Computed values

Re diffusion along the Σ7 (21-30)[0001] symmetric tilt grain boundary in hcp Ru by RPBE (remark: the same calculation in r2SCAN missed its lab check; may depend on the cell's width) → migration barrier of the Re interstitial or interstitialcy (along [4-510]) 3.51 eV